Crystal  System  Theory  Remark  Base-10 logarithm of the reaction probability per incident gas molecule at 300 °C, if not blocked by the layer
elementary step N₂H₄* → NH₂NH* + H* on EtCp-covered Ru(10-15) (1.8 EtCp nm⁻²)  slab cell with a surface area of 1.69 nm²  harmonic transition-state theory on RPBE//rev-vdW-DF2  any barrier to entering the layer is left out  -5.3